hybrid DFT (HSE06) predicts that Li$_2$PbGeS$_3$Se (Cm, No. 8) (+1% biaxial strain in the (010) plane) has a calculated minimum direct band gap of 3.021 eV.
DFT-PBEsol predicts that SiSe$_2$ (I$\bar{4}$2d, No. 122) (on the lattice of SiS2) has a calculated minimum direct band gap of 1.294 eV.
r2SCAN+D4 gives AgSbO$_2$ (C2/c, No. 15) (on the lattice of NaSbO2) a calculated minimum direct band gap of 1.335 eV.
hybrid DFT (HSE06) predicts that ordered Mg$_{0.75}$Hg$_{0.25}$Te (P$\bar{4}$3m, No. 215) (at 6 GPa) has a calculated minimum direct band gap of 2.195 eV.
mTASK predicts that Mg3ZnO4 (Pm-3m) (-3% uniaxial strain along [111]) has a calculated minimum direct band gap of 5.420 eV.
HSE06+D3(BJ) gives SiS (Cmc21) (+3% biaxial strain in the (010) plane, other dimensions held) (remark: doubtful) a calculated minimum direct band gap of 0.746 eV.
optB86b-vdW predicts that PbHg$_2$ZnTe$_4$ (Pmm2, No. 25) (remark: doubtful: the gap is so narrow that the bands may be crossed or inverted) has a calculated minimum direct band gap of 0.481 eV.
SCAN gives LiHBrI (Pm, No. 6) a calculated minimum direct band gap of 4.210 eV.
RS-DDH predicts that AgAu$_2$TeSe$_3$I (Cm, No. 8) (-1.5% uniaxial strain along [001]) has a calculated minimum direct band gap of 1.436 eV.
AM05 predicts that ZnSnPAs (R3m, No. 160) (remark: doubtful: the gap is so narrow that the bands may be crossed or inverted) has a calculated minimum direct band gap of 0.044 eV.
hybrid DFT (HSE06) gives wolframite-type ScTaO$_4$ (-2% uniaxial strain along [010]) a calculated minimum direct band gap of 5.801 eV, a strain energy per atom of 2.715 meV/atom and an axial stress under uniaxial loading (tensile positive) of -3.741 GPa.
hybrid DFT (HSE06) gives Ti$_2$HgI$_2$Br$_2$ (C2/m, No. 12) (remark: doubtful: it relaxed to a cell whose proportions differ from the given one's by over 8%) a calculated minimum direct band gap of 0.507 eV.
hybrid DFT (HSE06) gives SrLa2SnO6 (R-3) (-4.5% uniaxial strain along [11-20], other dimensions held) a calculated minimum direct band gap of 6.238 eV.
hybrid DFT (HSE06) predicts that chalcopyrite MgSnP$_2$ (+3.6% uniaxial strain along [110], other dimensions held) has a calculated minimum direct band gap of 1.866 eV.
r2SCANh predicts that ordered CdS$_{0.25}$Se$_{0.75}$ (Pm, No. 6) (+0.8% biaxial strain in the (001) plane) has a calculated minimum direct band gap of 1.656 eV.
When GaP0.6As0.4 (alloy, F-43m) is measured, the smallest direct gap is 2.16 eV (polycrystal, 1e+17 carriers per cm³, 300 K, electroreflectance). DD-r2SCANH+SOC predicts that ordered GaP$_{0.6}$As$_{0.4}$ (Cm, No. 8) (at 2 GPa) has a calculated minimum direct band gap of 2.397 eV.
SOGGA11-X gives RbHgScF6 (P312) (+1.2% uniaxial strain along [11-20]) a calculated minimum direct band gap of 7.715 eV.
hybrid DFT (HSE06) gives B2NP (Pmn21) a calculated minimum direct band gap of 1.624 eV.
r2SCAN0 predicts that In$_2$AlAs$_2$Sb (I$\bar{4}$m2, No. 119) (at 4.5 GPa) has a calculated minimum direct band gap of 2.007 eV.
HISS predicts that MgCd2Zn2O5 (R3m) has a calculated minimum direct band gap of 2.619 eV, a hole conductivity effective mass (directional harmonic mean) of 1.013 m₀, a G$_{VRH}$ of 35.53 GPa, a Young's modulus E in the Hill approximation of 97.62 GPa, a c$_{11}$ of 183.8 GPa and a c$_{12}$ of 93.96 GPa.
LDA (VWN) gives CsAgPo (P4/nmm, No. 129) a calculated minimum direct band gap of 0.213 eV.
DD-r2SCANH predicts that ordered Mg$_{0.75}$Cd$_{0.25}$O (Cmmm, No. 65) (at 5 GPa) has a calculated minimum direct band gap of 5.746 eV.
MS-B86bl gives BaSrHgAs$_2$ (Cmc2$_1$, No. 36) a calculated minimum direct band gap of 0.307 eV.
DFT (r2SCAN) predicts that SnSi3 (Cm) (+1.5% biaxial strain in the (001) plane) has a calculated minimum direct band gap of 0.760 eV.
M08-SO predicts that NbCoSi (F-43m) has a calculated minimum direct band gap of 3.925 eV.
N12 predicts that CsAgO2 (Pmmm) has a calculated minimum direct band gap of 1.059 eV.
SCAN0 gives YSH (P63/mmc) (+2% biaxial strain in the (11-20) plane, other dimensions held) a calculated minimum direct band gap of 3.917 eV, a strain energy per atom of 7.527 meV/atom and a mean in-plane stress (negative in compression) of 4.473 GPa.
HISS+SOC gives In5Al2As4P3 (R3m) a calculated minimum direct band gap of 1.261 eV.
hybrid DFT (HSE06) predicts that SrAg$_2$Se$_2$ (I4/mmm, No. 139) has a calculated minimum direct band gap of 1.335 eV.
Measurements on unstrained ZnSe (wurtzite, P63mc) find a band gap of 2.8 eV (300 K, direct). DFT (r2SCAN) predicts that hexagonal ZnSe (+1% uniaxial strain along [11-20], other dimensions held) has a calculated minimum direct band gap of 1.866 eV.
hybrid DFT (HSE06) predicts that NaLuSe$_2$ (R$\bar{3}$m, No. 166) has a calculated minimum direct band gap of 3.944 eV.
PBE0 predicts that ordered ZnSi$_{0.75}$Ge$_{0.25}$N$_2$ (P1, No. 1) (at 1.5 GPa) has a calculated minimum direct band gap of 5.416 eV.